With r²SCAN with a full core hole, we obtain for the O atom (of those within 4 Å) whose 1s level changes most at an O vacancy (charge 0) in amorphous InGaZnO4 (remark: such values missed their lab check; a learned potential made the glass; some sites may ionize in a larger cell; some sites include a lasting rearrangement of the glass) a defect-induced shift of the O K-edge XANES centroid for the same atom (mean of 64 sites) of -0.06 eV, a first-moment (centroid) shift ΔE of the O K-edge absorption versus the same atom in the defect-free host, lowest of 64 sites of -0.52 eV, an O K-edge XAS center-of-mass shift relative to the same atom with no defect (top of the range over 64 sites) of 0.61 eV, an O K-edge NEXAFS centroid shift scatter (1σ, N = 64 sites) of 0.22 eV, a defect-induced shift of the O K-edge XANES centroid for the same atom (mean of the 3 sites with 2 Ga + 1 Zn coordination) of -0.18 eV and a defect-induced shift of the O K-edge XANES centroid for the same atom (mean of the 6 sites with 1 Ga + 2 Zn coordination) of 0.13 eV.